Calculations on YInAl2O6 [R32] with PBE yield a ΔEf of -2.70 eV/atom.